DFT results

## Y7LaO12 (space group C2/c)
r2SCAN results
theoretical density: 5.16 g/cc
E_compound − E_competing phases: 13 meV per atom
E_coh per atom: 7.18 eV atom⁻¹

## SrZrSe3 (space group Pnma)
r2SCAN+rVV10 results
shear modulus: 29 GPa
Young's modulus: 74 GPa

## orthorhombic bismuth chromite, (101) surface plane
r2SCAN results
remark: may be polar
surface energy γ: 1.10 J/m^2

## Ba2YFeO5 (space group P21/c)
r2SCAN results
theoretical density: 5.54 g/cc
E_compound − E_competing phases: -4 meV per atom
E_coh per atom: 5.90 eV atom⁻¹

## WSn7Zn8Cu16S32 (space group Cm)
r2SCANh results
volume: 19.8 A^3/atom

## HoTl (space group Pm-3m)
r2SCAN results
remark: 4f moments left out
magnetic moment per atom: 0.00 Bohr magnetons per atom

## Cr3N2 (space group R-3c), (11-23) surface plane
r2SCAN results
surface energy γ: 1.61 J/m^2

## tetragonal WSi2 (space group I4/mmm), (110) surface
PET-MAD, on structures that it relaxed and DFT didn't results
remark: on (110), next to Si and W
Ea(CO(g) dissociative adsorption, MLIP//MLIP): 0.07 eV
activation energy for CO* dissociation (ML potential energies and geometries): 2.57 eV
energy of the CO dissociation transition state, optimised and evaluated with a machine-learned interatomic potential: 0.07 eV
machine-learned force field (MLFF) energy of side-by-side CO dissociation products at MLFF-optimized geometries: -1.35 eV

## Pt3Na2Sb (space group R-3m)
r2SCAN results
formation energy from the elements: -0.52 eV atom⁻¹

## BaMg10Al2 (space group Fmmm), (100) surface
r2SCAN results
surface energy γ: 0.76 J/m^2

## Cd3Te2S (space group P3m1), Br on S's site
a hydrogen-like model (on r2SCAN+rVV10's band mass) results
remark: a hydrogen-like estimate
defect donor level below the conduction band edge: 0.02 eV
depth of the deepest CTL from the closest band edge: 0.02 eV

## AlPtY (space group Pnma)
r2SCAN results
formation energy from the elements: -1.25 eV atom⁻¹